Computed values

gaseous TiF4(py) (py: pyridine) was studied in PBE0-D3(BJ), where its shortest Ti–F bond distance between the central atom and a ligand equals 1.760 angstrom, its maximum centre–ligand Ti–F bond distance equals 1.770 angstrom, its d_Ti-N (central atom-ligand bond) equals 2.305 angstrom, its IAO atomic charge at the Ti centre equals 1.76 e and its net atomic charge of the central titanium atom by Bader partitioning equals 2.49 e.

gaseous TiF4(OH2) was studied in PBE0-D3(BJ), where its shortest Ti–F bond distance between the central atom and a ligand equals 1.747 angstrom, its maximum centre–ligand Ti–F bond distance equals 1.768 angstrom, its d_Ti-O (central atom-ligand bond) equals 2.295 angstrom, its IAO atomic charge at the Ti centre equals 1.77 e and its net atomic charge of the central titanium atom by Bader partitioning equals 2.50 e.

Within ωB97X-D3(BJ), gaseous TiF4(py)⁺ (doublet, in loosely held pieces, cation of: tetrafluoro(pyridine)titanium) is found to have a minimum interatomic separation between Ti and F of 1.728 angstrom and a R_Ti–N of 3.671 angstrom.

Within ωB97X-D3(BJ), gaseous TiF4(C2H4) (name: (ethylene)tetrafluorotitanium) is found to have a smallest titanium–fluorine internuclear separation (central atom to ligand) of 1.744 angstrom, a maximum Ti–F distance (central atom to ligand) of 1.757 angstrom, a smallest titanium–carbon internuclear separation (central atom to ligand) of 2.994 angstrom, a maximum Ti–C distance (central atom to ligand) of 3.011 angstrom, a smallest C2H4-Ti-F angle of 74 degrees and a largest C2H4-Ti-F angle of 176 degrees.